Simulation summary

crystal; space group; system; functional; remark; result
La2Ru5Si4; Fmmm; -; HSE12s; -; DOS near EF (about ±0.4 eV) 0.190 states/eV per atom
V₂Ir₃Zn; P4/mmm; Au replacing Zn, 1 in 4; GGA-PBEsol; -; DOS near EF (about ±0.4 eV) 0.891 states/eV per atom
Hf4InGaN2; P-6m2; As substituting for N, 1 in 8; OFR2; -; DOS near EF (about ±0.4 eV) 0.341 states/eV per atom
CaPtAl₄; Cmcm; -; r²SCAN; -; DOS near EF (about ±0.4 eV) 0.289 states/eV per atom
HfFe₅; F4̄3m; neutral C interstitial, 24-atom cell; r2SCAN+rVV10; -; "DOS near EF (about ±0.4 eV) 0.472 states/eV per atom; spin polarization P close to the Fermi level -21.06 %; total spin moment ms of the cell 47.09 μB; maximum site-projected spin moment 3.112 μB"
Ag; Fm-3m; Pt substituting for Ag, 6.25% Pt; optB88-vdW; -; DOS near EF (about ±0.4 eV) 0.276 states/eV per atom
YPt₃As; I4mm; Au replacing Pt (8-fold site), 1 in 15; HSE06; -; DOS near EF (about ±0.4 eV) 0.349 states/eV per atom
Hf₄SiN₂; Cmcm; -; r2SCAN+SOC; -; DOS near EF (about ±0.4 eV) 0.344 states/eV per atom
A15 V₃Sn; -; -; SCAN+rVV10; -; DOS near EF (about ±0.4 eV) 1.243 states/eV per atom
HfTiMoSi₆; P2; neutral Hf on the Mo site, 36-atom cell; HSE06; -; DOS near EF (about ±0.4 eV) 0.225 states/eV per atom
Zr₅S₈; R3̄m; Te replacing S (4-fold site), 1 in 32; BEEF-vdW; doubtful: the cells may differ in a second way, such as a distortion that only some of them made, so their differences needn't come from the stated change; DOS near EF (about ±0.4 eV) 0.415 states/eV per atom
Ta₈VN₉; R3m; close pair; GGA-PBEsol; -; DOS near EF (about ±0.4 eV) 0.088 states/eV per atom
MoP; P3m1; Zr replacing Mo, 1 in 18; SOGGA; -; DOS near EF (about ±0.4 eV) 0.435 states/eV per atom
A15 Nb₃Si; -; Mn replacing Si, 25% Mn; r2SCAN+SOC; -; DOS near EF (about ±0.4 eV) 0.856 states/eV per atom
InTeS; Cmcm; Bi replacing Te, 1 in 12; r2SCAN+D4+SOC; -; DOS near EF (about ±0.4 eV) 0.184 states/eV per atom
Zr₃TaSi₂; Fmm2; -; r2SCAN+SOC; -; DOS near EF (about ±0.4 eV) 0.430 states/eV per atom